Formula, Symmetry, measured, Functional, Result
Cs2 O4 Te1, Pnma, -, r2SCAN, crystallographic density D_x 4.54 g/cm³; formation energy with respect to competing phases -114 meV/atom; E_coh 3.67 eV per atom
NbH, Cmme, NbH (phase not stated): density = 7.6 g/cm³, r2SCAN, crystallographic density D_x 7.47 g/cm³; formation energy with respect to competing phases 72 meV/atom; E_coh 4.59 eV per atom; N(E_F) 0.21 per eV per atom
Ba3 C1 F7 O3 Sc1, Cmcm, -, r2SCAN+rVV10, crystallographic density D_x 4.77 g/cm³; formation energy with respect to competing phases -1 meV/atom; E_coh 5.93 eV per atom
(NH4)2NaInF6, Fm-3m, -, r2SCAN, crystallographic density D_x 3.04 g/cm³; formation energy with respect to competing phases 7 meV/atom; E_coh 3.65 eV per atom
ZrRh, Cmcm, -, r2SCAN, crystallographic density D_x 8.91 g/cm³; formation energy with respect to competing phases -80 meV/atom; E_coh 6.42 eV per atom; N(E_F) 0.39 per eV per atom
B1 F8 Sb1, P2₁/c, -, r2SCAN+rVV10, crystallographic density D_x 3.68 g/cm³; formation energy with respect to competing phases 28 meV/atom; E_coh 4.26 eV per atom
K1 P2 Ru2, I4/mmm, -, r2SCAN, crystallographic density D_x 4.98 g/cm³; formation energy with respect to competing phases -82 meV/atom; E_coh 4.78 eV per atom; N(E_F) 0.43 per eV per atom
Al2 As2 Mg1, R3̄m, -, r2SCAN, crystallographic density D_x 3.54 g/cm³; formation energy with respect to competing phases 124 meV/atom; E_coh 3.40 eV per atom